Computed values

At the hybrid DFT (HSE06) level, Au$_2$AgGa in P4/mmm, no. 123 (on the lattice of Pd2AgGa) shows a theoretical band-gap energy of 0.00 eV.
According to DFT-PBEsol, HgBe3S2Se2 in Pmm2 (+1.6% biaxial strain in the (001) plane, other dimensions held) has an elastic strain energy of 4.670 meV/atom and an average in-plane stress (tensile positive) of 2.527 GPa.
According to DFT (r2SCAN), AuAlI$_4$ in I$\bar{4}$, no. 82 has a volume per atom of 39.9 Å^3/atom.
According to DFT-PBEsol, La$_2$Zn$_2$AsSbO$_2$ in P4mm, no. 99 (+1.6% biaxial strain in the (001) plane) has an elastic strain energy of 4.483 meV/atom and an average in-plane stress (tensile positive) of 2.222 GPa.
At the vdW-DF3-opt1 level, CsHF in C2/m, no. 12 (-1.5% uniaxial strain along [100]) shows a volume per atom of 21.3 Å^3/atom.
At the MACE-MPA-0 (machine-learned potential) level, MoPt6Zn in P4/mmm shows a ΔH$_f$ of -0.34 eV atom⁻¹.
According to GFN1-xTB (tight binding), SnSiGe$_2$ in P3m1, no. 156 (+1% biaxial strain in the (0001) plane) has an elastic strain energy of 1.849 meV/atom and an average in-plane stress (tensile positive) of 1.180 GPa.
According to DFT (r2SCAN), GeTe$_2$ in Fdd2, no. 43 (remark: doubtful: two programs disagree under PBEsol) has a lattice parameter c of 7.813 Å.
According to DFT-PBEsol, GeSi$_5$C$_5$Sn in P3m1, no. 156 (+1.6% biaxial strain in the (0001) plane, other dimensions held) has a density of states N(E) averaged over approximately E$_F$ ± 0.4 eV of 0.119 states/eV per atom and an average in-plane stress (tensile positive) of 5.599 GPa.
At the DFT (LDA) level, TaSi in Pnma shows a density of states N(E) averaged over approximately E$_F$ ± 0.2 eV of 0.524 states/eV per atom.
According to DFT-PBEsol, Sr$_5$Se$_4$Te in Immm, no. 71 (+3.6% uniaxial strain along [001], other dimensions held) has a theoretical band-gap energy of 1.79 eV.
At the PET-MAD-S 1.6 (machine-learned potential) level, Sc$_4$Pd$_4$Ag$_3$Au in Imm2, no. 44 shows a ΔH$_f$ of -0.68 eV atom⁻¹.